Calculated properties

C-type yttrium sesquioxide, vacancy–Hf complex (V_O–Hf_Y), charge 0, spin 1/2, on the Y site with 6 O at a mean 2.28 Å, about C1 symmetry by r2SCAN on HSE06 geometries → total hafnium spin population 0.06 electrons, total oxygen spin population 0.35 electrons, total yttrium spin population 0.59 electrons
monoclinic hafnium(IV) oxide in No. 14, W–Lu complex (W_Hf–Lu_Hf), charge -1, spin 1, about C1 symmetry by HSE → total hafnium spin population 0.06 electrons, total lutetium spin population 0.00 electrons, total oxygen spin population 0.43 electrons, total tungsten spin population 1.51 electrons
ordered Hf0.5Zr0.5O2 in No. 7, Ta–Sr complex (Ta_Hf–Sr_Hf), polar orthorhombic phase, Hf and Zr in alternate (001) planes, charge 0, spin 1/2, about C1 symmetry by HSE (remark: this charge is never the stable one) → total hafnium spin population -0.02 electrons, total oxygen spin population 1.00 electrons, total strontium spin population 0.02 electrons, total tantalum spin population 0.00 electrons, total zirconium spin population -0.01 electrons
alpha-quartz silicon(IV) oxide in No. 154, Na–Hf complex (Na_i–Hf_Si), charge 0, spin 1/2, about C1 symmetry by DD-PBE0 on HSE06 geometries (remark: this charge is never the stable one) → total hafnium spin population 0.61 electrons, total sodium spin population 0.01 electrons, total oxygen spin population 0.36 electrons, total silicon spin population 0.03 electrons
hafnon (hafnium(IV) silicate), Sb at the Hf position (Sb_Hf), charge 0, spin 1/2, about D2d symmetry by HSE (remark: this charge is never the stable one) → total hafnium spin population 0.00 electrons, total oxygen spin population 0.61 electrons, total antimony spin population 0.36 electrons, total silicon spin population 0.03 electrons